1. Ta$_{5}$TiC$_{6}$ (P-3m1): PET-OMAD-S (machine-learned potential) minimum optical phonon frequency ω$_{min}$ at the Γ point (imaginary modes negative) 70.48 cm^-1
2. GaSe, sheet, +1% uniaxial strain along a shortest lattice vector: r2SCAN CBM effective mass 0.16 mₑ